Simulation summary

compound	case	method	remark	net Mo loading per cycle at T = 200 °C [atoms/nm²]
thermal ALD cycle MoO2F2 / purge / Zn(C2H5)2 / purge for Mo on Mo(110)	doses: 10 Pa for 2 s then 100 Pa for 10 s, with 5 s purges	a mean-field microkinetic model on r²SCAN+rVV10//rev-vdW-DF2 (worse than guessing on published processes)	this model missed its lab check; saturation is unsure, as dense layers rebuild the surface; no growth of Mo, with solid C favoured; that may be false, as this functional puts deposition too far uphill; not yet steady; the outcome rests on a by-product's vapour pressure, which is very unsure	0.00